Simulation summary

Calculations on the (001) surface of MgZn₂AlN₃ in No. 10 (against: water) with DFT-r2SCAN yield an E_vac − E_VBM (semilocal DFT) of 3.59 eV and a semilocal EA of 2.62 eV.

With DFT-r2SCAN, we obtain for the (001) surface of La₄Ti₃O₉S₃ in No. 129 (against: water) an E_vac − E_VBM (semilocal DFT) of 6.17 eV and a semilocal EA of 4.89 eV.